{"formula": "Ti3TaGa2N2", "sg": "P3m1", "xc": "r2SCAN", "g(EF) [per eV per atom]": 0.45}
{"formula": "yttrium rhodium zinc germanide Y2Rh4ZnGe3", "sg": "P-4m2, #115", "xc": "r2SCAN", "interband contribution to ε2 at 3 eV": 10, "interband contribution to ε2 at 5 eV": 6.9}
{"formula": "ZnPtF6", "sg": "P-31c", "xc": "r2SCAN", "C11 [GPa]": 72.6, "C12 [GPa]": 30.4, "C13 [GPa]": 43.5, "C33 [GPa]": 102, "C44 [GPa]": 42.3, "C15 [GPa]": -0.1}
{"formula": "ordered AuSn0.5Ge0.5", "sg": "R-3m, #166", "xc": "r2SCAN", "g(EF) [per eV per atom]": 0.45}
{"formula": "indium molybdenum oxide InMoO4", "sg": "P21/c, #14", "xc": "r²SCAN+U", "hole mass 9° off the c-axis [m_0]": 2.5, "mh* (∥ b) [m_0]": 4.8, "hole eff. mass (9° from bc-plane normal) [m_0]": 5.9}
{"formula": "Ir8Cu intermetallic", "sg": "I4/mmm, #139", "xc": "r2SCAN", "450 nm reflectance [%]": 73, "550 nm reflectance [%]": 75, "633 nm reflectance [%]": 76, "650 nm reflectance [%]": 76}
{"formula": "Ag2MgSbSe4", "sg": "I-4, #82", "xc": "r²SCAN+rVV10", "unsigned quadrupole coupling constant (QCC) of Sb [MHz]": 14.7, "maximum antimony nuclear quadrupole resonance (NQR) frequency [MHz]": 4.41, "zz component of the Se electric-field-gradient tensor in its principal axis system [×10²¹ V/m²]": 27.6, "η of the EFG at Se": 0.09}
{"formula": "cesium neodymium mercury selenide CsNdHgSe3", "sg": "Cmcm, #63", "xc": "r²SCAN+rVV10 shifted to the HSE06 gap", "remark": "4f levels left out", "computed excess of the optical onset over the energy gap [eV]": 0.11, "E_onset (direct absorption, α = 10/μm) [eV]": 3.16, "absorption coefficient at 589 nm from direct transitions [per μm]": 0.00, "theoretical maximum power conversion efficiency of a 0.5 μm thick solar cell from direct absorption [%]": 14.8}
{"formula": "barium magnesium silver arsenide BaMgAgAs2", "sg": "I-4m2, #119", "xc": "r2SCAN", "remark": "metallic, and in good metals electrons carry most of the heat", "Pugh ratio (K/G)": 2.29, "compressional wave velocity [km s⁻¹]": 3.71, "speed of sound (transverse waves) [km s⁻¹]": 1.95, "average speed of sound [km s⁻¹]": 2.18, "Debye temperature [K]": 223, "glass limit of κ_lat [W/mK]": 0.50}
{"formula": "Ni2CoMn3(PO4)6", "sg": "P1", "xc": "r²SCAN+U shifted to the HSE06 gap", "refractive index in the long-wavelength limit": 1.98, "high-frequency dielectric constant": 3.90, "real part of the complex refractive index at 589 nm": 2.20, "birefringence in the long-wavelength limit": 0.045, "refractive-index anisotropy at 589 nm": 0.183, "E_onset (direct absorption, α = 1/μm) [eV]": 2.16}
{"formula": "YMnAl", "sg": "Imma", "xc": "r2SCAN", "total magnetic moment per atom [μB per atom]": 0.00}
{"formula": "thallium niobium chloride Tl5Nb2Cl12", "sg": "C2/m, #12", "xc": "r²SCAN+rVV10", "energy above the convex hull [meV per atom]": 94, "energy of cohesion [eV/atom]": 3.51, "density ρ [g/cm3]": 5.02, "formation energy per atom including spin-orbit coupling [eV/atom]": -1.302}
{"formula": "yttrium iridium boride Y3IrB7", "sg": "Cmcm, #63", "xc": "r2SCAN", "bare plasma frequency ωpl [eV]": 2.27, "vF,rms [×10⁵ m/s]": 3.26, "bulk resistivity × electron mean free path [×10⁻¹⁶ Ω m²]": 32.6, "lowest plasma frequency ωp [eV]": 2.04, "maximum plasma frequency [eV]": 2.59, "electrical resistivity times electron mean free path (ρ·λ) for transport along the best axis [×10⁻¹⁶ Ω m²]": 25.1}
{"formula": "Hf2PdAg3 intermetallic", "sg": "P4mm, #99", "xc": "r2SCAN", "total magnetic moment per atom [μB per atom]": 0.00}
{"formula": "MgAg3Au2", "sg": "Cmmm", "xc": "r2SCAN", "bare plasma frequency ωpl [eV]": 7.63, "vF,rms [×10⁵ m/s]": 12.1, "bulk resistivity × electron mean free path [×10⁻¹⁶ Ω m²]": 10.5, "lowest plasma frequency ωp [eV]": 7.32, "maximum plasma frequency [eV]": 7.93, "electrical resistivity times electron mean free path (ρ·λ) for transport along the best axis [×10⁻¹⁶ Ω m²]": 9.97}
{"formula": "Ba2CaPd2 intermetallic", "sg": "Immm, #71", "xc": "r2SCAN", "nearest-neighbour Pd–Pd distance [angstrom]": 2.89, "shortest Ca–Pd bond length [angstrom]": 3.02, "shortest Ba–Pd bond length [angstrom]": 3.27}